Computed values

Crystal  Symmetry  Functional  ρ_calc [g/cm³]  Decomposition energy (negative if stable) [meV atom⁻¹]  Cohesive energy (E_coh) [eV atom⁻¹]
NaCa4SiS4  Pban  r²SCAN  2.45  30  4.54